{"compound": "oxygen transfer to the surface (MoOCl4* → MoCl4* + O*) on tetragonal MoSi2(112) with Si termination and an initial O adatom density of 12.1 nm⁻²", "system": "lateral cell area: 1.24 nm²", "method": "harmonic transition-state theory on RPBE//rev-vdW-DF2", "remark": "the layer has a lower arrangement that the search missed; the barrier may be too high, as the path starts above the reactants' lowest state; the surface itself rearranges; may include a further rebuilding of the surface; may be too fast, as any rise to the separated fragments isn't counted", "log10(sr) at 300 °C, with sr the reactive sticking coefficient without blocking by the layer": -17.3}
{"compound": "isolated neutral Na–Pb atom pair", "system": "collision treated classically, repulsive wall only, lowest state found, as a function of relative translational energy", "method": "scalar-relativistic CCSD(T)", "remark": "not checked against measurements", "σMT(E = 100 eV) [Å²]": 3.97, "σMT(E = 300 eV) [Å²]": 2.41, "σMT(E = 1000 eV) [Å²]": 1.22, "σMT(E = 3000 eV) [Å²]": 0.606}
{"compound": "gaseous Nb(SiH3)F4⁺", "system": "doublet, rearranged, cation of: tetrafluoro(silyl)niobium", "method": "ωB97X-D3(BJ)", "Hirshfeld charge of the niobium atom [e]": 1.19, "least positive fluorine partial atomic charge (Hirshfeld) [e]": -0.18, "most positive Hirshfeld charge on a single F atom [e]": -0.12, "Hirshfeld spin population ρ_spin(Nb)": 0.88, "Hirshfeld ρs per F atom": 0.03}
{"compound": "Ce-doped t-Hf0.5Zr0.5O2 (P42/nmc, 6.25% Ce on cation sites)", "system": "epitaxially strained to the (111) plane of the polar phase at -1% biaxial strain, in its own lowest-energy orientation, single Hf15Zr15Ce2O64 SQS", "method": "HSE06 on r2SCAN+rVV10 geometries", "remark": "not checked against measurements", "top of the occupied states relative to that of the polar orthorhombic Pca2_1 film, anion-aligned [eV]": -0.17, "CBO with respect to the polar Pca21 film, aligned at the anions [eV]": 0.06}
{"compound": "the reaction Ru(EtCp)(dmpd)* → Ru(EtCp)* + dmpd* on Ru(0001) precovered with 0.6 (EtCp) per nm²", "system": "1.59 nm² cell, dmpd: 2,4-dimethylpentadienyl", "method": "rev-vdW-DF2", "remark": "this method missed its lab check on clean surfaces' barriers; only an estimate, as no saddle converged; the clean surface's value is doubtful", "change in transition-state energy from the clean surface, with both energies relative to the gas [eV]": 0.33}
{"compound": "amorphous phase of InGaZnO4 (3 K/ps quench)", "system": "In atom (bonded to 6 O; 3.90 Å from the defect) at an O vacancy holding one H (charge +1; as H on metal; the missing O was bonded to 1 In, 1 Ga and 2 Zn; nearest metals Zn at 1.7 Å, Zn at 1.8 Å, Ga at 2.1 Å, In at 3.0 Å and Zn at 3.2 Å)", "method": "r2SCAN", "remark": "not checked against measurements; a learned potential made the glass; includes a lasting rearrangement of the glass; without the cell's charged background, about 0.2 eV higher per unit of positive charge; with the core hole its sign may differ", "initial-state In 1s core-level shift (CLS) from the mean In binding energy in the defect-free film [eV]": -0.13, "In 1s binding energy shift without final-state effects, relative to the same atom in the absence of the defect [eV]": -0.22}
{"compound": "wurtzite AlN alloyed with Mg and Ti at 12.5% and 12.5% of the cation sites, respectively", "system": "cell and ions relaxed to zero stress, single Al36Mg6Ti6N48 SQS cell", "method": "r2SCAN", "remark": "the same calculation in HSE06 missed its lab check", "calculated band gap Eg (counting any defect levels) [eV]": 1.71}
{"compound": "near-interfacial H_i defect in an a-Al2O3/a-In3GaZn2O8 stack", "system": "d = 3.2 Å into a-Al2O3 from interface 1, configuration 1 O at q = +1 and 2 Al + 1 Zn at q = -1, EF − EV(a-In3GaZn2O8) = 0, H2-molecule chemical potential", "method": "r2SCAN", "remark": "one site in one model; not checked against measurements", "formation energy (q = +1) [eV]": -1.98, "formation energy (q = 0) [eV]": 2.43}